First-principles data

PET-OMat-S (machine-learned potential) predicts that tetragonal Ni5Pt (P4/mmm, no. 123) has a formation energy of 0.00 eV atom⁻¹. BLYP gives tetragonal Fe4Pd4Rh (I4/mmm, no. 139) (remark: doubtful: it includes the strain energy of another functional's geometry) a formation energy of -0.01 eV atom⁻¹. PET-OMat-S (machine-learned potential) gives Ca2Au2Al (C2/c) a formation energy of -0.72 eV atom⁻¹. r2SCAN+D3(BJ) predicts that orthorhombic ordered SnTe0.25S1.75 (Fmm2, no. 42) has a formation energy of -0.44 eV atom⁻¹. r2SCAN+D3(BJ) gives Ga2Te2S3 (C2/m) a formation energy of -0.41 eV atom⁻¹. DFT-r2SCAN predicts that orthorhombic Al2CoPt6 (Fmmm, no. 69) has a formation energy of -0.65 eV atom⁻¹. LAK gives orthorhombic NiRu3Si3Zr2 (Amm2, no. 38) (remark: doubtful: it includes the strain energy of another functional's geometry) a formation energy of -0.70 eV atom⁻¹. DFT-PBEsol predicts that tetragonal BrF4Li (I-4, no. 82) has a formation energy of -1.68 eV atom⁻¹.